Calculated properties

At the vdW-DF2 level, ordered Zr0.5Ti0.5AuIn2 (Cmmm) (remark: doubtful: it includes the strain energy of another functional's geometry) shows an energy relative to the composition-weighted average of TiAuIn2 and ZrAuIn2 in their P4/mmm forms of 2.928 meV atom⁻¹.